Calculated properties

Compound	Symmetry	Method	Volume [Å³ per atom]
ordered SrMo2Si0.5Ge1.5C	I4mm	BEEF-vdW	17